Simulation summary

Ga17In19N36:Ba (10 nm thick)
functional: VASP (HSE06 on PBE+U geometries)
defect energy level relative to the valence band maximum: 1.099 eV
barrier to non-radiative electron capture: 0.000116 eV
log10 of the Shockley–Read–Hall lifetime: -9.80 s
log₁₀ of the internal quantum efficiency at a current density of 10 A/cm²: -1.96 %

GaIn3As3Sb at −1% strain
functional: golden rule on k·p from HSE with spin-orbit coupling, exact exchange interpolated by composition
band-to-band radiative recombination coefficient B: 0.303 10⁻¹⁰ cm³/s

KTh2C2Te2 in C2/m
functional: r²SCAN+rVV10
crystal density: 7.03 g/cc
ΔE vs. competing phases: 8 meV/atom
atomization energy per atom: 5.92 eV atom⁻¹
electronic DOS g(E_F): 0.22 per eV per atom

LiPmF4 in I4_1/a
functional: r2SCAN
remark: 4f moments left out
net spin moment: 0.0 μ_B/atom